Calculated properties

Q: What does DFT-PBEsol give for C incorporated on the N sublattice (C_N) in In2La6N (space group Fm-3m) (1 of 4 replaced)?
A: The density of states within about 0.4 eV of the Fermi energy is 1.031 states/eV per atom.

Q: What does PET-OMat-S (machine-learned potential) give for C incorporated on the N sublattice (C_N) (site 4 of 4) in GaN7Sc6 (space group C2/m) (1 of 21 replaced)?
A: The ΔE_sub is 3.78 eV.

Task: estimate the DFT-r2SCAN result for neutral Al on the Sb site (Al_Sb) (site 2 of 3) in AlAsGa6Sb6 (space group Imm2) (28-atom simulation cell).
Answer: average outward movement of the atoms coordinating the defect site -0.112 Å and maximum host-atom displacement 0.161 Å

Q: What does DFT-PBEsol give for a neutral Sc vacancy in La2YSc (space group Cm) (36-atom cell)?
A: The average outward movement of the atoms coordinating the defect site is -0.004 Å and the maximum host-atom displacement is 0.190 Å.

Q: What does DFT-PBEsol give for MgY2ScC (space group P4/mmm)?
A: The density of states within about 0.4 eV of the Fermi energy is 0.920 states/eV per atom.

Q: What does rMS-RPBEl give for an AsKRb2(11-20) slab (space group P63/mmc) (14.6 Å thick film)?
A: The conduction band minimum below the vacuum level is 2.08 eV.

Task: estimate the DFT-PBEsol result for a HfN4TiZr2(110) slab (space group P4mm) (9.0 Å thick film).
Answer: density of states within about 0.2 eV of the Fermi energy 0.444 states/eV per atom

Task: estimate the DFT-r2SCAN result for the (11-20) surface of Mg4CdTe5 (space group R3m) (9.1 Å film).
Answer: surface formation energy 0.36 J m-2